Computed values

GGA-PBE predicts that Ba3NiC2(CN)2 (P21/m) has a calculated least direct gap of 0.82 eV. HSE gives BiI3-type erbium triiodide (remark: 4f levels left out) a calculated least direct gap of 4.02 eV. HSE predicts that hexagonal NbI5 (niobium(V) iodide) (#194) has a calculated least direct gap of 1.90 eV. GGA-PBE gives rhombohedral KBrO3 (potassium bromate) (#160) a calculated least direct gap of 4.00 eV. HSE gives Pb2ZnF6 (Aea2) a calculated least direct gap of 6.09 eV. HSE predicts that monoclinic SnBaS2 (#9) has a calculated least direct gap of 2.33 eV. As measured, SnBaS2 (monoclinic, P21/c) has a band gap of 2.4 eV. HSE predicts that monoclinic Cs3KO4 (#6) has a calculated least direct gap of 3.13 eV. GGA-PBE predicts that gamma-Si3N4 (Fd-3m) has a calculated least direct gap of 3.38 eV. Experimentally, it has a band gap of 5.05 eV (γ, spinel). HSE predicts that cubic CoAgK2F6 (#225) has a calculated least direct gap of 4.03 eV. HSE gives CsLa2CuSe6 (C2/m) a calculated least direct gap of 0.92 eV. HSE gives monoclinic CdBiO2Br (#11) a calculated least direct gap of 3.89 eV. HSE gives hexagonal CaCO3 (calcium carbonate) (#182) a calculated least direct gap of 6.47 eV. HSE gives orthorhombic Al2Mg2SbN5 (#33) a calculated least direct gap of 3.59 eV. HSE gives tetragonal BiCaCs (#129) a calculated least direct gap of 1.70 eV. HSE gives Be2NiS3 (P42/mmc) a calculated least direct gap of 2.89 eV. r²SCAN+U gives triclinic Ti2FeZnO6 (#1) a calculated least direct gap of 1.93 eV. HSE predicts that Sc2CI2 (Ibam) has a calculated least direct gap of 2.24 eV. HSE gives Cs3Zn4Sb5O18 (P-1) a calculated least direct gap of 3.76 eV. HSE predicts that monoclinic Sc2Lu2N2S3 (#12) has a calculated least direct gap of 2.57 eV, a density of 5.57 g/cm³ and an energy above competing phases of 104 meV/atom. HSE predicts that RbI (F-43m) has a calculated least direct gap of 4.83 eV. Experiment gives RbI (rocksalt, Fm-3m) a band gap of 6.1 eV. r²SCAN+U predicts that tetragonal RhFeSbO6 (#102) has a calculated least direct gap of 0.34 eV. HSE predicts that monoclinic NaAgC2N2 (#15) has a calculated least direct gap of 4.23 eV, a density of 2.72 g/cm³ and an energy above competing phases of 231 meV/atom. HSE gives rhombohedral Li2TeI6 (#148) a calculated least direct gap of 2.51 eV. GGA-PBE predicts that scheelite-type lutetium lithium fluoride has a calculated least direct gap of 7.44 eV. Experimentally, LiLuF4 (I41/a) has a band gap of 10.4 eV (scheelite, single crystal).